NdH2O2Cl (space group P2_1/m) was studied in r2SCAN meta-GGA, where its maximum atom-resolved spin moment equals 2.673 μ_B.

Within r2SCAN meta-GGA, a neutral Fe vacancy in ZrFe4P2 (space group P42/mnm) (28-atom cell, from the pure elements) is found to have a defect formation enthalpy ΔHf of 1.07 eV.